Calculated properties

According to PET-MAD-S 1.6 (machine-learned potential), Na2LiRhH6 in P-3m1 (remark: without LO-TO splitting) has a highest-frequency Γ mode without LO–TO splitting of 1890 cm^-1.